First-principles data

4H-SiC (space group P63mc), O on C's site next to a vacancy of C, 4H polytype, charge -1, spin 1/2, on the hexagonal site of C and the quasi-cubic site of C, about Cs symmetry, nucleus: C with 4 Si at 1.84 to 2.19 Å, 2.19 Å from the atom with the most spin, mean of 2 alike | r²SCAN on HSE06 geometries (remark: in a test radical the isotropic part was over 25% off the all-electron value) | isotropic HFCC for ¹³C: 70.6 MHz | ¹³C anisotropic hyperfine parameter b (A∥ = a + 2b): 4.84 MHz
C (space group Fd-3m), N on C's site next to interstitial H, charge +1, spin 1/2, about C3v symmetry, nucleus: C with 4 C at 1.53 to 1.56 Å, 2.53 Å from the atom with the most spin, mean of 6 alike | DD-PBE0 on HSE06 geometries | isotropic HFCC for ¹³C: 6.40 MHz | ¹³C anisotropic hyperfine parameter b (A∥ = a + 2b): 1.01 MHz | Voronoi atomic spin population ρ: 0.006 electrons